PBE run on FeCo8Se3S5 (I4mm) (remark: doubtful: it includes the strain energy of another functional's geometry) finished: energy of mixing from FeCo8S8 and FeCo8Se8 in the Fm-3m structure = 33.17 meV/atom
PBE run on FeCo8Se4S4 (I4/mmm) (remark: doubtful: it includes the strain energy of another functional's geometry) finished: energy of mixing from FeCo8S8 and FeCo8Se8 in the Fm-3m structure = 24.15 meV/atom